First-principles data

* amorphous SiC:H dielectric whose H atomic fraction is 42% (represented by Si<sub>40</sub>C<sub>44</sub>H<sub>60</sub>), one CO2 molecule, at the minimum-energy site of one simulation cell, centre 2.49 Å from the closest atom of the guest-free glass, closest contact O···H = 2.32 Å: r2SCAN on r2SCAN+rVV10 geometries (remark: not checked against measurements; the glass is a bond-switching model; for the intact gas, which may also react with the glass) insertion energy (from the gas phase, negative when bound) -0.04 eV
* hexagonal tantalum disilicide (TaSi<sub>2</sub>) (P6<sub>2</sub>22), point defect Mg<sub>Ta</sub>, chemical-potential range limited by precipitation of the pure elements or by vacancies forming spontaneously, without other compounds as competing phases: optB86b-vdW on r2SCAN geometries (remark: not checked against measurements) defect formation energy of dissolved Mg, Ta-rich chemical potentials, bulk Mg reference 2.49 eV, defect formation energy of dissolved Mg, Si-rich chemical potentials, bulk Mg reference 1.13 eV
* hexagonal Ti<sub>2</sub>AlN (P6<sub>3</sub>/mmc), point defect Ru<sub>Al</sub>: PBEsol on r2SCAN geometries (remark: not checked against measurements) Ru impurity formation energy, referenced to bulk Ru and bulk Al 0.69 eV
* single interstitial Zn atom in a-LaAlO<sub>3</sub>, q = +2 e, Fermi level in mid-gap, arithmetic mean over the global-minimum sites of the cells: DD-PBE0 on r2SCAN geometries (remark: not checked against measurements; a learned potential made the glass) insertion energy relative to an isolated Zn atom -1.88 eV
* ZrC (Fm-3m), H trapped at a vacancy of Zr, H next to 5 Zr, host C displaced off the lattice sites, including the vacancy's formation, H taken from H2 gas, removed Zr referred to the pure element: PBEsol on rescaled r2SCAN geometries (remark: not checked against measurements) solution energy E<sub>sol</sub> excluding zero-point energy 6.60 eV, impurity solution energy after r2SCAN zero-point correction 6.63 eV
* non-crystalline HfSiO<sub>4</sub>, one N2 molecule, at the minimum-energy site of one simulation cell, centre 2.97 Å from the closest atom of the guest-free glass, closest contact N···Hf = 2.65 Å: rev-vdW-DF2 on r2SCAN+rVV10 geometries (remark: not checked against measurements; a learned potential made the glass) insertion energy (from the gas phase, negative when bound) -0.28 eV
* cubic cobalt monosilicide (CoSi) (P2<sub>1</sub>3), one F atom captured by the Co monovacancy, F adjacent to 1 Si, relative to the defect-free crystal and gas-phase F<sub>2</sub>, pure Co as reservoir for the removed Co: r²SCAN (remark: not checked against measurements) solution energy E<sub>sol</sub> excluding zero-point energy 1.22 eV, dissolution energy including zero-point vibrational energy 1.24 eV
* an extra Al atom in amorphous Al2O3, charge +3, Fermi level at mid-gap, mean over cells' lowest sites: DD-PBE0 on r2SCAN geometries (remark: not checked against measurements; a learned potential made the glass) insertion energy relative to an isolated Al atom -7.01 eV
* an extra Ag atom in hydrogenated amorphous silicon, with 10% H, charge +1, Fermi level at mid-gap, mean over cells' lowest sites: PBEsol on r2SCAN geometries (remark: not checked against measurements; a learned potential made the glass; the glass settled further in some cells) solution energy relative to bulk Ag 0.32 eV, insertion energy relative to an isolated Ag atom -2.77 eV
* cubic tungsten mononitride (WN) (Pm-3m), point defect Zn<sub>N</sub>, chemical-potential range limited by precipitation of the pure elements or by vacancies forming spontaneously, without other compounds as competing phases: optB86b-vdW on r2SCAN geometries (remark: not checked against measurements) defect formation energy of dissolved Zn, W-rich chemical potentials, bulk Zn reference 2.40 eV, defect formation energy of dissolved Zn, N-rich chemical potentials, bulk Zn reference 3.49 eV
* single interstitial Rh atom in a-TaN, atom relaxed after insertion at the largest voids, unweighted mean over sites: RPBE on r2SCAN geometries (remark: not checked against measurements; a learned potential made the glass) solution energy relative to bulk Rh 0.50 eV
* cubic zirconium(III) nitride (ZrN) (Fm-3m), point defect Mo<sub>Zr</sub>: PBEsol on r2SCAN geometries (remark: not checked against measurements) Mo impurity formation energy, referenced to bulk Mo and bulk Zr 3.20 eV
* single interstitial Cu atom in a-Si<sub>2</sub>N<sub>2</sub>O, q = +1 e, Fermi level in mid-gap, arithmetic mean over the global-minimum sites of the cells: r2SCAN+rVV10 on r2SCAN geometries (remark: not checked against measurements; a learned potential made the glass; the guest binds to a flaw of the glass in some cells) solution energy relative to bulk Cu 1.53 eV, insertion energy relative to an isolated Cu atom -2.61 eV
* hexagonal pentatitanium trisilicide (Ti<sub>5</sub>Si<sub>3</sub>) (P6<sub>3</sub>/mcm), point defect Li<sub>i</sub>: RPBE on r2SCAN geometries (remark: not checked against measurements) solution energy of Li relative to bulk Li 1.87 eV
* one Rh interstitial in FSG (SiOF) with 7% F, in the 0 charge state, mean over the most stable site of each cell: r²SCAN (remark: not checked against measurements; the glass is a bond-switching model) solution energy relative to bulk Rh 4.20 eV, insertion energy relative to an isolated Rh atom -1.21 eV
* hexagonal hafnium diboride (HfB<sub>2</sub>) (P6/mmm), point defect Cu<sub>Hf</sub>: optB86b-vdW on r2SCAN geometries (remark: not checked against measurements; may not be converged with the cell's size) Cu impurity formation energy, referenced to bulk Cu and bulk Hf 4.78 eV
* cubic cobalt monoaluminide (CoAl) (Pm-3m), one S atom captured by the Co monovacancy, S coordination: 8 Al + 6 Co, incl. E<sub>f</sub> of the Co vacancy, μ_S from S<sub>2</sub>(g), μ_Co from elemental Co: RPBE on rescaled r2SCAN geometries (remark: not checked against measurements; run without spin, though r2SCAN would give the crystal moments) solution energy E<sub>sol</sub> excluding zero-point energy 2.58 eV, impurity solution energy after r2SCAN zero-point correction 2.60 eV
* RuAl (Pm-3m), Zn on Al's site: RPBE on r2SCAN geometries (remark: not checked against measurements) Zn impurity formation energy, referenced to bulk Zn and bulk Al 1.66 eV
* TaC (Fm-3m), H trapped at a vacancy of Ta, H next to 1 C, including the vacancy's formation, H taken from H2 gas, removed Ta referred to the pure element: r2SCAN+rVV10 on rescaled r2SCAN geometries (remark: not checked against measurements) solution energy E<sub>sol</sub> excluding zero-point energy 3.86 eV, impurity solution energy after r2SCAN zero-point correction 3.97 eV
* interstitial metal atom, Sr, in organosilicate low-k dielectric (SiCOH) with [CH3]/[Si] = 2/3, q = +2 e, Fermi level in mid-gap, arithmetic mean over the global-minimum sites of the cells: HSE06 on r2SCAN geometries (remark: not checked against measurements; the glass is a bond-switching model) insertion energy relative to an isolated Sr atom -3.20 eV
* tetragonal copper dialuminide (CuAl<sub>2</sub>) (I4/mcm), point defect Co<sub>Cu</sub>: optB86b-vdW on r2SCAN geometries (remark: not checked against measurements) Co impurity formation energy, referenced to bulk Co and bulk Cu -0.73 eV
* extra lithium atom in a borosilicate glass with four B to 15 Si atoms, in the 0 charge state, mean over the most stable site of each cell: HSE06 on r2SCAN geometries (remark: not checked against measurements; the glass is a bond-switching model; charge or spin leaves the guest in some cells) insertion energy relative to an isolated Li atom -0.86 eV
* tetragonal titanium monoaluminide (TiAl) (P4/mmm), one O atom captured by the Ti monovacancy, O coordination: 2 Al + 3 Ti, incl. E<sub>f</sub> of the Ti vacancy, μ_O from O<sub>2</sub>(g), μ_Ti from elemental Ti: r2SCAN+rVV10 on rescaled r2SCAN geometries (remark: not checked against measurements; run without spin, though r2SCAN would give the crystal moments) solution energy E<sub>sol</sub> excluding zero-point energy -2.14 eV, impurity solution energy after r2SCAN zero-point correction -2.12 eV
* an extra Ba atom in organosilicate glass (SiCOH) with one methyl group to each Si, charge +2, Fermi level at mid-gap, mean over cells' lowest sites: DD-PBE0 on r2SCAN geometries (remark: not checked against measurements; the glass is a bond-switching model) insertion energy relative to an isolated Ba atom -3.67 eV